Calculated properties

SrBO$_3$H (P2$_1$/c, no. 14) | r2SCAN+SOC | valence spin splitting 0.00 meV | valence spin splitting coefficient α 0.00 eV Å | conduction spin splitting 0.00 meV | conduction spin splitting coefficient α 0.00 eV Å
La$_5$Li$_5$Si$_4$N$_{12}$ (P$\bar{4}$b2, no. 117) | r2SCAN+SOC | valence spin splitting 0.00 meV | conduction spin splitting 0.00 meV
Sn$_2$PoSe$_6$ (C2/m, no. 12) | r2SCAN+SOC | valence spin splitting 0.00 meV | valence spin splitting coefficient α 0.00 eV Å | conduction spin splitting 0.00 meV | conduction spin splitting coefficient α 0.00 eV Å
triclinic C4H6CdClN3O3S (P-1, triclinic) | r2SCAN+SOC | valence spin splitting 0.00 meV | valence spin splitting coefficient α 0.00 eV Å | conduction spin splitting 0.00 meV | conduction spin splitting coefficient α 0.00 eV Å
monoclinic cobalt diarsenide | r2SCAN+SOC | valence spin splitting 0.00 meV | valence spin splitting coefficient α 0.00 eV Å | conduction spin splitting 0.00 meV | conduction spin splitting coefficient α 0.00 eV Å
Sr2IBrF2 (P4mm) | r2SCAN+SOC | valence spin splitting 0.00 meV | conduction spin splitting 0.00 meV
CsCeS2F (P21/m) | r2SCAN+SOC | valence spin splitting 0.00 meV | valence spin splitting coefficient α 0.00 eV Å | conduction spin splitting 0.00 meV | conduction spin splitting coefficient α 0.00 eV Å
La$_3$O$_2$F$_5$ (Pnma, no. 62) | r2SCAN+SOC | valence spin splitting 0.00 meV | valence spin splitting coefficient α 0.00 eV Å | conduction spin splitting 0.00 meV | conduction spin splitting coefficient α 0.00 eV Å
MgSr$_2$Ge$_2$O$_7$ melilite | r2SCAN+SOC | valence spin splitting 0.00 meV | conduction spin splitting 0.00 meV
C$_9$H$_4$N$_2$O$_4$Pb (P2$_1$/c, no. 14) | r2SCAN+SOC | valence spin splitting 0.00 meV | valence spin splitting coefficient α 0.00 eV Å | conduction spin splitting 0.00 meV | conduction spin splitting coefficient α 0.00 eV Å
ZnSrOSe (Pnma, no. 62) | r2SCAN+SOC | valence spin splitting 0.00 meV | valence spin splitting coefficient α 0.00 eV Å | conduction spin splitting 0.00 meV | conduction spin splitting coefficient α 0.00 eV Å
double perovskite YNaCs$_2$Br$_6$ | r2SCAN+SOC | valence spin splitting 0.00 meV | valence spin splitting coefficient α 0.00 eV Å | conduction split off energy 0.058 eV | conduction spin splitting 0.00 meV | conduction spin splitting coefficient α 0.00 eV Å
PbBeSiO4 (Cm) | r2SCAN+SOC | valence spin splitting 9 meV | valence spin splitting coefficient α 0.20 eV Å | conduction spin splitting 420 meV
C$_{26}$H$_{36}$N$_4$O$_6$ (P$\bar{1}$, no. 2) | r2SCAN+SOC | valence spin splitting 0.00 meV | valence spin splitting coefficient α 0.00 eV Å | conduction spin splitting 0.00 meV | conduction spin splitting coefficient α 0.00 eV Å
C$_{14}$H$_{10}$Cl$_2$N$_2$ (P2$_1$/c, no. 14) | r2SCAN+SOC | valence spin splitting 0.00 meV | valence spin splitting coefficient α 0.00 eV Å | conduction spin splitting 0.00 meV | conduction spin splitting coefficient α 0.00 eV Å
C$_4$H$_{12}$AlN (P2$_1$/c, no. 14) | r2SCAN+SOC | valence spin splitting 0.00 meV | valence spin splitting coefficient α 0.00 eV Å | conduction spin splitting 0.00 meV | conduction spin splitting coefficient α 0.00 eV Å
SrGeN$_2$ (I$\bar{4}$2d, no. 122) | r2SCAN+SOC | valence spin splitting 0.00 meV | conduction spin splitting 0.00 meV
Ac$_2$YTl$_3$S$_6$ (C2/m, no. 12) | r2SCAN+SOC | valence spin splitting 0.00 meV | valence spin splitting coefficient α 0.00 eV Å | conduction spin splitting 0.00 meV | conduction spin splitting coefficient α 0.00 eV Å
SnS (tin(II) sulfide) (P3m1, no. 156) | r2SCAN+SOC | valence spin splitting 6 meV | valence spin splitting coefficient α 0.06 eV Å | conduction spin splitting 160 meV
Sn$_2$KI$_5$ (I4/mcm, no. 140) | r2SCAN+SOC | valence spin splitting 0.00 meV | valence spin splitting coefficient α 0.00 eV Å | conduction spin splitting 0.00 meV | conduction spin splitting coefficient α 0.00 eV Å
CuPt-ordered GaInAs$_2$ | r2SCAN+SOC | valence spin splitting 0.00 meV | valence spin splitting coefficient α 0.10 eV Å | conduction spin splitting 7 meV | conduction spin splitting coefficient α 1.6 eV Å
HfInCuS$_3$ (Cmcm, no. 63) | r2SCAN+SOC | valence spin splitting 0.00 meV | valence spin splitting coefficient α 0.00 eV Å | conduction spin splitting 0.00 meV | conduction spin splitting coefficient α 0.00 eV Å
PdAgBr$_3$ (P$\bar{1}$, no. 2) | r2SCAN+SOC | valence spin splitting 0.00 meV | valence spin splitting coefficient α 0.00 eV Å | conduction spin splitting 0.00 meV | conduction spin splitting coefficient α 0.00 eV Å
Cu$_3$VO$_4$ (copper(I) orthovanadate) (I$\bar{4}$2m, no. 121) | r2SCAN+SOC | valence spin splitting 12 meV | conduction spin splitting 0.00 meV
SnN2F4 (P-1) | r2SCAN+SOC | valence spin splitting 0.00 meV | valence spin splitting coefficient α 0.00 eV Å | conduction spin splitting 0.00 meV | conduction spin splitting coefficient α 0.00 eV Å
Ca3Al2N4 (C2/c) | r2SCAN+SOC | valence spin splitting 0.00 meV | valence spin splitting coefficient α 0.00 eV Å | conduction spin splitting 0.00 meV | conduction spin splitting coefficient α 0.00 eV Å
Tl$_2$I$_3$O$_9$ (P$\bar{1}$, no. 2) | r2SCAN+SOC | valence spin splitting 0.00 meV | valence spin splitting coefficient α 0.00 eV Å | conduction spin splitting 0.00 meV | conduction spin splitting coefficient α 0.00 eV Å
AlNa$_2$KH$_6$ (R3, no. 146) | r2SCAN+SOC | valence spin splitting 4 meV | conduction spin splitting 0.00 meV
LiTaO$_3$ (lithium metatantalate) (Pnma, no. 62) | r2SCAN+SOC | valence spin splitting 0.00 meV | valence spin splitting coefficient α 0.00 eV Å | conduction spin splitting 0.00 meV | conduction spin splitting coefficient α 0.00 eV Å
LiIrS$_2$O$_8$ (C2/m, no. 12) | r2SCAN+SOC | valence spin splitting 0.00 meV | valence spin splitting coefficient α 0.00 eV Å | conduction spin splitting 0.00 meV | conduction spin splitting coefficient α 0.00 eV Å
Cs$_2$ThS$_4$H$_2$ (P$\bar{1}$, no. 2) | r2SCAN+SOC | valence spin splitting 0.00 meV | valence spin splitting coefficient α 0.00 eV Å | conduction spin splitting 0.00 meV | conduction spin splitting coefficient α 0.00 eV Å
triclinic C7H9AuN4S2 (P-1, triclinic) | r2SCAN+SOC | valence spin splitting 0.00 meV | valence spin splitting coefficient α 0.00 eV Å | conduction spin splitting 0.00 meV | conduction spin splitting coefficient α 0.00 eV Å